Computed values

When glassy Zn0.4In0.28Hf0.18Ge0.14O1.46 is calculated with r2SCAN+rVV10 (remark: a learned potential made the glass), the density is 6.68 g/cm³.

When glassy Te0.53S0.38Ge0.09 is calculated with r2SCAN+rVV10 (remark: a learned potential made the glass), the density is 4.535 g/cm³, the Young's modulus is 17.763 GPa, the mean coordination is 2.304, the mean bond length is 2.520 Å and the formation energy is 0.021 eV/atom.

When melt-quenched amorphous Ti0.39Al0.3W0.25Ta0.06 is calculated with r²SCAN (remark: a learned potential made the glass), the density is 8.410 g/cm³, the mean coordination is 12.33, the mean bond length is 2.855 Å and the formation energy is -0.031 eV/atom.

We ran a learned potential on glassy Te0.55As0.45 and found that its density is 5.396 g/cm³, its number density is 31.275 atoms/nm³ and its mean coordination is 2.623.